r2SCAN predicts that Zr₃C (R3̄m) has an average volume per atom of 18.9 Å3/atom.
HSE06 gives the (0001) In₂Se surface (P3̄m1) (11.1 Å film) a near-Fermi-level density of states (DOS, window half-width ≈ 0.2 eV) of 0.369 states/eV per atom.
r2SCAN gives the (10-10) surface of LuPtSn (P-62m) (19.1 Å film) a work function Φ of 3.61 eV.
r2SCAN+D3(BJ) gives substitutional tantalum on the niobium site in NbRu₃Si₂ (P4/mmm) (1 in 4) a substitution energy E_sub of -0.13 eV.